Calculated properties

Crystal; Space group; System; Theory; Remark; Log10 of the solubility in I atoms per host atom (100 °C); Log10 of the solubility in I atoms per host atom (400 °C); Log10 of the solubility in I atoms per host atom (800 °C)
aluminium; Fm-3m, #225; interstitial I, kick-out configuration with I on the Al site, in equilibrium with 1 bar I2, provided no compound precipitates; PBEsol on rescaled r²SCAN geometries; "not checked against measurements; the small cell strains the interstitial, raising its energy"; -74.2; -42.6; -27.9